Computed values

Compound & System & Method & Remark & Reaction energy (each species adsorbed separately) [eV] \\
\hline
HCHO* → HCO* + H* on ethylbenzene-precovered Ru(0001) (1.3 molecules/nm²) & 1.59 nm² cell, PhEt: ethylbenzene & RPBE//rev-vdW-DF2 & not checked against measurements; an adsorbed state may be short-lived & -0.52 \\